Task: estimate the rigid-ion Morse (force field) result for orthorhombic SrBa₂O₃ (Immm).
Answer: volume 19.5 Å³/atom